Computed values

| Formula | Symmetry | Method | Remark | Result |
|---|---|---|---|---|
| full-Heusler Rh2MnGe | - | HSE06 | - | site-resolved spin magnetic moment of Rh 0.50 μ_B; site-resolved spin magnetic moment of Mn 4.10 μ_B |
| Heusler Rh2MnSn | Fm-3m | SCAN | - | site-resolved spin magnetic moment of Rh 0.52 μ_B; site-resolved spin magnetic moment of Mn 4.00 μ_B |
| pyrite-type RhSe2 | - | B3LYP | - | site-resolved spin magnetic moment of Rh 0.49 μ_B |
| HfRh | Pm-3m | r2SCANh | - | site-resolved spin magnetic moment of Rh 0.31 μ_B |
| CsCl-type HoRh | - | r2SCANh | 4f moments left out | site-resolved spin magnetic moment of Rh 0.00 μ_B |
| B2 YRh | - | BEEF-vdW | - | site-resolved spin magnetic moment of Rh 0.00 μ_B |
| tetragonal Heusler Rh2FeSn | - | AM05 | - | site-resolved spin magnetic moment of Rh 0.36 μ_B; site-resolved spin magnetic moment of Fe 3.06 μ_B |
| Rh2Si | Pnma | RPBE | - | site-resolved spin magnetic moment of Rh 0.00 μ_B |